First-principles data

When Ca$_{2}$ZnNAs (P2$_{1}$/m) is calculated with WC, the hole conductivity effective mass (directional harmonic mean) is 0.189 m0.
We ran r²SCAN+rVV10 on Nb$_{2}$Ir$_{2}$GaBi (I$\bar{4}$2d) (remark: doubtful) and found that its hole conductivity effective mass (directional harmonic mean) is 0.525 m0.
We ran r²SCAN+D3(BJ) on Ra$_{2}$TlTaO$_{6}$ (Fm$\bar{3}$m) (remark: doubtful) and found that its hole conductivity effective mass (directional harmonic mean) is 0.745 m0.
We ran rVV10 on Mo$_{4}$S$_{2}$TeSe$_{5}$ (Pm) and found that its hole conductivity effective mass (directional harmonic mean) is 1.048 m0, its modulus of rigidity (Hill average) is 30.84 GPa, its Young's modulus E in the Hill approximation is 76.60 GPa, its maximum zone-centre phonon frequency ω$_{max}$ of the modelled cell is 382.2 cm⁻¹, its E$_{mix}$ (ref. Mo$_{2}$STe$_{3}$ and Mo$_{2}$SSe$_{3}$, both Pmn21) is 7.146 meV per atom and its Hill-averaged Poisson ratio is 0.242.
We ran PBEsol+D3(BJ) on NaLiCaBr4 (Cm) and found that its hole conductivity effective mass (directional harmonic mean) is 1.326 m0, its modulus of rigidity (Hill average) is 10.05 GPa, its Young's modulus E in the Hill approximation is 26.64 GPa, its maximum zone-centre phonon frequency ω$_{max}$ of the modelled cell is 309.1 cm⁻¹, its Hill-averaged Poisson ratio is 0.326 and its longitudinal acoustic velocity (polycrystalline average) is 3.279 km s⁻¹.
When Ba$_{2}$MgBi$_{2}$ (Ibam) is calculated with DFT-r2SCAN (remark: doubtful), the hole conductivity effective mass (directional harmonic mean) is 0.357 m0.
When Cd$_{3}$Zn$_{2}$TeSe$_{4}$ (Cm) is calculated with DFT-r2SCAN (remark: doubtful), the hole conductivity effective mass (directional harmonic mean) is 0.276 m0.
We ran DFT-r2SCAN on SrCa$_{3}$Se$_{4}$ (Imma) and found that its hole conductivity effective mass (directional harmonic mean) is 0.441 m0.
We ran r²SCAN+D3(BJ) on a 2D form of ZrS$_{2}$Br$_{2}$ (P$\bar{1}$) (2 layers) and found that its hole conductivity effective mass (directional harmonic mean) is 3.074 m0.
We ran MS0 on BaMgCdPAs (Cmc21) and found that its hole conductivity effective mass (directional harmonic mean) is 0.306 m0.
We ran DFT-PBEsol on Mg7HgS2Te6 (Pm) and found that its hole conductivity effective mass (directional harmonic mean) is 0.358 m0 and its E$_{mix}$ (ref. Mg$_{4}$STe$_{3}$ and Hg$_{4}$STe$_{3}$, both R3m) is -9.334 meV per atom.
When BeTl$_{2}$GeTe$_{4}$ (I$\bar{4}$2m) is calculated with r²SCAN+SOC, the hole conductivity effective mass (directional harmonic mean) is 0.530 m0.
When Y$_{2}$HoCs$_{3}$Se$_{6}$ (C2/m) is calculated with DFT-r2SCAN, the hole conductivity effective mass (directional harmonic mean) is 0.460 m0 and the maximum local spin moment is 3.842 μB.
We ran r²SCAN+rVV10 on a 2D form of Mo$_{2}$S$_{2}$SeTe (C2/m) (1 layer) (remark: doubtful) and found that its hole conductivity effective mass (directional harmonic mean) is 0.643 m0.
We ran r²SCAN-L on RbGeF$_{2}$Cl (P2$_{1}$/m) (remark: doubtful) and found that its hole conductivity effective mass (directional harmonic mean) is 1.377 m0.
We ran DFT-r2SCAN on CeTi2O6 (P-31m) and found that its hole conductivity effective mass (directional harmonic mean) is 3.021 m0.
We ran r²SCAN+rVV10 on Rb$_{2}$MgCl$_{2}$Br$_{2}$ (I4/mmm) and found that its hole conductivity effective mass (directional harmonic mean) is 1.980 m0.
We ran r²SCAN+D3(BJ) on LaCuO$_{3}$ (Pbcm) (remark: doubtful) and found that its hole conductivity effective mass (directional harmonic mean) is 2.116 m0.
When TlHgInBr3Cl3 (P1) is calculated with DFT-PBEsol, the hole conductivity effective mass (directional harmonic mean) is 0.941 m0, the modulus of rigidity (Hill average) is 4.63 GPa, the Young's modulus E in the Hill approximation is 12.58 GPa, the E$_{mix}$ (ref. TlHgInCl$_{6}$ and TlHgInBr$_{6}$, both P312) is -2.326 meV per atom, the Hill-averaged Poisson ratio is 0.359 and the transverse acoustic velocity v$_{T}$ in polycrystalline form is 0.963 km s⁻¹.
We ran mBEEF on MoW$_{3}$Os$_{2}$Te$_{8}$ (P1) and found that its hole conductivity effective mass (directional harmonic mean) is 0.540 m0.
We ran r²SCAN+rVV10 on Ag$_{3}$Bi$_{3}$ZrS$_{8}$ (R$\bar{3}$m) and found that its hole conductivity effective mass (directional harmonic mean) is 0.251 m0.
We ran DFT-r2SCAN on Y2ScN3 (P-3m1) and found that its hole conductivity effective mass (directional harmonic mean) is 0.419 m0.
When Mg$_{2}$SiGeO$_{6}$ (C2/m) is calculated with DFT-PBEsol (remark: doubtful), the hole conductivity effective mass (directional harmonic mean) is 2.028 m0.
We ran r²SCAN+rVV10+SOC on BaSrTl$_{4}$S$_{4}$ (P2/m) and found that its hole conductivity effective mass (directional harmonic mean) is 0.356 m0 and its E$_{mix}$ (ref. BaTl$_{2}$S$_{2}$ and SrTl$_{2}$S$_{2}$, both R$\bar{3}$m) is 4.061 meV per atom.